DFT results

formula & space group & theory & magnetization M [μB/atom] \\
\hline
manganese iron germanide (MnFe$_2$Ge$_3$) & Cmmm & hybrid DFT (HSE06) & 1.42 \\